Computed values

Crystal; Space group; System; Method; Remark; Result
Rh2CoAl4; P4/mmm; neutral Al-on-Co antisite, 28-atom cell, from the pure elements; MS1; doubtful: it includes the strain energy of another functional's geometry; formation energy 1.40 eV
monoclinic Pd3InSn(100); No. 12; d_slab = 4.9 Å; HSE06; -; calculated band gap 0.00 eV
BaI4; P-1; (100) surface, 23.0 Å film; r2SCAN; -; ionization energy 6.25 eV
monoclinic Mg4B15Ge; No. 8; middle impurity pair; PBEsol; doubtful; interaction energy of the pair (negative for attraction) -0.862 eV
cubic RhCoZnSn(110); No. 216; d_slab = 8.6 Å; PBEsol+DMFT; -; calculated band gap 0.00 eV
monoclinic Al6P5Sb(100); No. 5; d_slab = 5.9 Å; HSE06; -; ionization energy 5.66 eV
tetragonal Cr2Ni5Rh; No. 139; -; PET-OMat-S (machine-learned potential); -; volume 11.6 Å³ per atom
ZrNi2Si2; I4/mmm; In substituting for Ni, 1 in 10; PET-OMat-S (machine-learned potential); -; substitution energy 2.72 eV
Ta8Cr15Mo; R-3m; -; HSE06; -; density of states within about 0.4 eV of the Fermi level 0.627 states/eV per atom
cubic TaPtCuZn(110); No. 216; d_slab = 8.7 Å; AM05; doubtful: it includes the strain energy of another functional's geometry; surface energy 2.38 J/m²
monoclinic KCu3Se2; No. 12; -; HSE06; -; "calculated widest gap near the Fermi level 1.040 eV; calculated gap between filled and empty levels 1.040 eV"
cubic AuInCr4S8; No. 216; neutral missing S atom (VS) (next to 3 Cr and 1 In), 28 atoms per supercell; HSE06; -; "calculated widest gap near the Fermi level 1.141 eV; calculated gap between filled and empty levels 1.141 eV; net spin moment of the cell 24 μB; largest spin moment on one atom 3.055 μB"
InGa5Te3Se3; -; neutral missing Se atom (VSe) (site 1 of 3) in a sheet, 36 atoms per supercell, pure elements as reference; HSE06; doubtful: it includes the strain energy of another functional's geometry; formation energy 2.83 eV
rhombohedral CrTiSiN(11-20); No. 160; d_slab = 7.2 Å; HSE06; -; largest spin moment on one atom 3.373 μB
tetragonal Ir2PdSi2; No. 127; -; mBEEF; -; density of states within about 0.2 eV of the Fermi level 0.330 states/eV per atom
rhombohedral InGa2BAs4(11-20); No. 160; d_slab = 7.8 Å; PBEsol; -; ionization energy 4.90 eV
In3Al5N8; Cm; Pb substituting for Al (site 4 of 5), 1 in 10; RS-DDH; -; "calculated widest gap near the Fermi level 1.217 eV; calculated gap between filled and empty levels 0.000 eV"
TiRh2; -; thin (010)-oriented layer, ~8 Å thick, outermost Rh replaced by Co; PBEsol; -; "mean distance to the nearest neighbour 2.368 Å; height between the outermost atoms 6.102 Å; distance from a replaced site to the nearest atom of the rest of the film 2.262 Å"
monoclinic Si2GeSn; No. 10; -; HSEsol; -; calculated band gap 0.17 eV
monoclinic Y5ScSb6; No. 12; neutral missing Y atom (VY) (site 1 of 3), 36 atoms per supercell; vdW-DF2; -; density of states within about 0.4 eV of the Fermi level 0.288 states/eV per atom
tetragonal Ti3Ag4; No. 139; neutral Ag-on-Ti antisite (AgTi) (next to 6 Ag and 8 Ti), 35 atoms per supercell; r2SCAN; doubtful; "mean outward shift of the defect site's first shell of neighbours 0.017 Å; largest shift of a host atom 0.061 Å"
tetragonal CrBr2(001); No. 136; d_slab = 9.4 Å; PBEsol+U; doubtful: it includes the strain energy of another functional's geometry; surface energy 0.57 J/m²
orthorhombic YTiNO2; No. 24; neutral missing Ti atom (VTi), 40 atoms per supercell, pure elements as reference; HSE06; doubtful: it includes the strain energy of another functional's geometry; formation energy 8.52 eV
trigonal SiSn; No. 156; substitutional Pb impurity at the Sn site (PbSn) (site 1 of 4), 1/16 substitution; HSE06; -; "calculated widest gap near the Fermi level 0.652 eV; calculated gap between filled and empty levels 0.652 eV"
hexagonal Pt5Ni(10-10); No. 189; d_slab = 8.1 Å; HSE06; doubtful: it includes the strain energy of another functional's geometry; surface energy 1.74 J/m²
tilasite (CaMgAsO4F); -; substitutional P impurity at the O site (PO) (3-fold site), 4.17% P-doped; HSE06; -; "calculated widest gap near the Fermi level 2.110 eV; calculated gap between filled and empty levels 1.947 eV; net spin moment of the cell 1 μB; largest spin moment on one atom 0.406 μB"
CuAl2-type Ta2Ni; I4/mcm; (100) surface, 9.2 Å film; HSE06; -; work function 3.63 eV
monoclinic SrScCuTe3; No. 11; -; MS1; doubtful: it includes the strain energy of another functional's geometry; formation energy -1.19 eV per atom
cubic Li2PtAl(110); No. 216; d_slab = 8.5 Å; PBEsol; -; surface energy 1.16 J/m²
RhPt3Sb8; R-3; (0001) surface, 11.1 Å film; PBEsol; -; density of states within about 0.2 eV of the Fermi level 0.479 states/eV per atom
tetragonal K2Sc2Bi2Se; No. 139; neutral missing Sc atom (VSc), 35 atoms per supercell, pure elements as reference; MACE-MPA-0 (machine-learned potential); doubtful: the cell, or its vacuum, may be too small for this result; formation energy 1.22 eV
rhombohedral Nb2Cr3Al; No. 166; substitutional Sn impurity at the Al site (SnAl), 1/4 substitution; LDA; doubtful: it includes the strain energy of another functional's geometry; substitution energy 1.18 eV